When an interstitially incorporated H2 molecule in underdense amorphous InGaZnO4 (density 5.53 g cm⁻³) (mean over sites next to voids) is calculated with r²SCAN + transition-state theory (remark: a learned potential made the glass; not checked against measurements), the log10 k, k in s⁻¹, for the lowest-barrier conversion H2 → one H on metal + one hydroxyl, charge state 0, 100 °C is 3.2, the log10 k, k in s⁻¹, for the lowest-barrier conversion H2 → one H on metal + one hydroxyl, charge state 0, 250 °C is 5.5 and the log10 k, k in s⁻¹, for the lowest-barrier conversion H2 → one H on metal + one hydroxyl, charge state 0, 400 °C is 6.8.
When Si–N bond cleavage in the silicon nitride cluster model Si(NHSiH3)2(OH)-NHSiH3 by HF with HCl in aqueous solution (microsolvated by 3 additional H2O, c(preassociated etchant) = 1 mol/L, associative path) is calculated with r²SCAN-D4/SMD//B3LYP-D4 (remark: this method missed its lab check), the free energy of the pre-reaction complex with respect to the isolated reactants at 25 °C is -1.2 kJ/mol, the ΔG‡(TS1) relative to separated reactants (Si–F formation + 2 H transfers, 25 °C) is 30.5 kJ/mol, the ΔG for forming the first intermediate, an adduct, from the separate reactants at 25 °C is -15.7 kJ/mol, the ΔG of the second intermediate vs. separated reactants (adduct, 25 °C) is -30.8 kJ/mol, the ΔG‡ for Si-N bond cleavage via TS3 measured from the separated reactants at 25 °C is -24.3 kJ/mol and the free energy of the product complex with respect to the isolated reactants at 25 °C is -65.2 kJ/mol.
We ran RPBE ΔSCF on r²SCAN+rVV10 geometries on an O atom (bonded to H and C; donating an H bond to O) of intact adsorbed EtCOOH on Mo(110) slab with a p(2×1) array of O adatoms in threefold-coordinated hollows (½ monolayer) (0.89 nm⁻² coverage) (remark: its lab check passed, but had no case like this) and found that its O 1s XPS peak position on a Fermi-referenced binding-energy scale calibrated with one measured line is 533.31 eV.
We ran PBEsol on HSE06 geometries on a N-on-Si antisite (N_Si) in beta-trisilicon tetranitride (charge 0, spin 1/2, about C1 symmetry, nucleus: Si with 4 N at 1.71 to 1.79 Å, 2.8 Å from the atom with the most spin) (remark: the isotropic part lacks core polarization) and found that its ²⁹Si a_iso is -17.3 MHz and its ²⁹Si anisotropic hyperfine parameter b (with A∥ = a + 2b) is -1.62 MHz.
We ran DFT-PBEsol on interstitial vanadium diffusion in polar orthorhombic hafnium dioxide (Pca21, no. 29) (path: the lowest for long-range travel along one line, charge +2) (remark: depends on the cell's size; the supercell may bias an open shell's anisotropy; not checked against measurements) and found that its lowest principal component of the activation elastic dipole tensor, transition state minus the orientation average of the ground state (positive if the crystal expands) is -16.0 eV, its ΔP_2 (ΔP_1 ≤ ΔP_2 ≤ ΔP_3), principal values of the saddle-point elastic dipole minus the orientation-averaged ground-state dipole, positive = expansive is -8.4 eV and its max. principal value of the migration dipole tensor, transition state minus orientational average of the ground state (> 0 for expansion) is 12.1 eV.
We ran a collision-limit estimate on CCSD(T)//PBE0-D3(BJ) on the gas-phase reaction BiMe2(SiH3) → BiMe2 + SiH3 (remark: not checked against measurements) and found that its log10(k∞,max/s⁻¹) at 200 °C is -6.2, its log10(k∞,max/s⁻¹) at 300 °C is -2.0 and its log10(k∞,max/s⁻¹) at 400 °C is 0.9.
We ran harmonic transition-state theory on r²SCAN+rVV10//rev-vdW-DF2 on the reaction cyclo[CH(SiI)CHCHCHCH]* → (Cp)* + SiI* on Si-terminated NbSi2(10-12) (remark: the same calculation in rev-vdW-DF2 missed its lab check on barriers; a pose with a barely broken bond is lower; the barrier may be too low, as DFT didn't follow the whole path) and found that its log10 of the backward rate constant in site⁻¹ s⁻¹ at 300 °C and unit coverages is 4.2.
When the gas-phase dissociation SbH2(SMe) → SbH(SMe) + H is calculated with B2GP-PLYP-D3(BJ)//ωB97X-D3(BJ) (remark: not checked against measurements), the bond cleavage energy at 0 K is 2.56 eV.
We ran r²SCAN ΔSCF on r²SCAN+rVV10 geometries on a surface W atom (bonded to 10 W, and to N and C of the adsorbate; 0.1 Å above the adsorbate-free surface's top heavy atom) beside reacted Hf(NMe2)4 (split into C8H23HfN4 (on W) and H (on W)) on bare W(110) slab (0.88 nm⁻² coverage) (remark: its lab check passed, but had no case like this; other products may be lower) and found that its W 4f7/2 XPS peak position on a Fermi-referenced binding-energy scale calibrated with one measured line is 31.42 eV, its E_B(W 4f7/2) − E_B(substrate W 4f7/2) is 0.03 eV, its initial-state contribution to the W 4f7/2 core-level shift relative to the substrate peak is 0.11 eV and its core-hole screening contribution to the W 4f7/2 BE shift relative to the substrate signal is -0.08 eV.
When Ru(0001) precovered with 1/4 ML O in hcp hollow sites (2×2) after adsorption of 11.9 Cl atoms per nm² (1.01 nm² supercell) is calculated with r²SCAN+rVV10 (remark: a rebuilt layer, which a real surface needn't reach), the ⟨q_Bader⟩ before modification, surface Ru sites taking up 1 added Cl is 0.18 e, the mean net atomic charge (Bader) after modification, surface Ru with 1 added Cl neighbours is 0.38 e, the average length of intact back bonds to O and Ru before modification, for surface Ru that bonds to 1 added Cl is 2.611 Å and the bond distance averaged over the intact back bonds from surface Ru carrying 1 added Cl to its O and Ru neighbors, after modification is 2.608 Å.
We ran rev-vdW-DF2 on HCHO(a) → CH2(a) + O(a) on the Si-terminated (111) face of NiSi2 and found that its TS C···O distance (bond cleavage) is 2.17 Å, its magnitude of the imaginary frequency at the transition state in the rigid-slab approximation is 299 1/cm, its q_ads(TS), net Bader charge is -1.79 e and its zero-point energy correction to the forward activation energy is -0.09 eV.
When a Ga atom (bonded to 4 O; 2.84 Å from the defect) at an O vacancy holding one H (charge -1; as H on metal; the missing O was bonded to 3 Ga; nearest metals Ga at 1.1 Å, Ga at 1.6 Å, Ga at 2.5 Å, Ga at 3.1 Å and Ga at 3.4 Å) in non-crystalline Ga2O3 is calculated with HSE06 on r²SCAN geometries (remark: such values missed their lab check; a learned potential made the glass; metals trap two of the electrons, and in HSE06 such forms are almost never as stable as charge +1), the ⁷¹Ga quadrupole coupling constant (C_Q) is -20.5 MHz.
When V_O near the interface of SiO2 on Si0.5Ge0.5(001), Si0.5Ge0.5 lattice-matched in plane to Si (2.1 Å deep in the a-SiO2 layer measured from interface 2, bonded to 2 Si) is calculated with DFT (r2SCAN) (remark: one site in one model; one charge is only metastable; the defect moves or rebonds away from this site; the same calculation in HSE06 missed its lab check), the trap energy E_T − E_V for the +2/+1 transition, with respect to the Si0.5Ge0.5 valence band is -1.00 eV, the trap energy E_T − E_V for the +2/0 transition, with respect to the Si0.5Ge0.5 valence band is -1.37 eV and the trap energy E_T − E_V for the +1/0 transition, with respect to the Si0.5Ge0.5 valence band is -1.75 eV.
We ran ωB97X-D3(BJ) on gaseous RuO2Br (name: bromodioxoruthenium) and found that its Ru–O distance (center to ligand) is 1.641 Å, its r(Ru-Br) is 2.325 Å, its bromine–ruthenium–oxygen angle is 115 degrees and its θ_O-Ru-O is 129 degrees.
When HfO2:Ba (3.12 cat%) in the monoclinic P21/c phase with compensating V_O on 1.56% of sites (epitaxially strained to the (111) plane of the polar phase at 0% biaxial strain, in its own lowest-energy orientation, single Hf31BaO63 SQS) is calculated with HSE06 on r²SCAN+rVV10 geometries (remark: not checked against measurements; the monoclinic phase is strongly distorted), the calculated E_gap (counting any defect levels) is 5.5 eV.
When SiH2I* → SiH2* + I* on Si-terminated TiSi(210) (b < c < a) is calculated with rev-vdW-DF2 (remark: the saddle has no imaginary mode on a rigid slab), the TS Si···I distance (bond cleavage) is 3.67 Å, the q_ads(TS), net Bader charge is -0.77 e and the zero-point energy correction to the forward activation energy is -0.01 eV.